amorphous SiO2 slab bearing 4.1 OH per square nanometer of surface, band of the O-H stretch of hydrogen-bonded OH bonded to Si (the lower in wavenumber of 2 such; one mode per cell) at the reacting site after the step O-SiHCl2* + H2O → O-SiHCl(OH)* + HCl (earlier: SiHCl3 binds at O-H and loses Cl as HCl), cell area 1.5 nm² by rev-vdW-DF2 (remark: one small patch, and a learned potential made the glass; the product may have lower forms) → average bond length for the stretching mode 1.005 Å